Computed values

When a (110)-oriented surface of MgPb4Se5 [C2/m] (film thickness 12.0 Å) is calculated with DFT-HSE06, the electron affinity is 3.27 eV.
We ran DFT-PBEsol on a (110)-oriented surface of Ag5Te2Se [C2/c] (film thickness 8.7 Å) and found that its electron affinity is 5.20 eV.
We ran DFT-r2SCAN on a (001)-oriented surface of ScSe2 [C2/m] (film thickness 5.2 Å) and found that its electron affinity is 4.12 eV.
We ran TASK on the (100) surface of CaGa2SiN4 [I-42m] (12.3 Å film) and found that its electron affinity is 3.77 eV.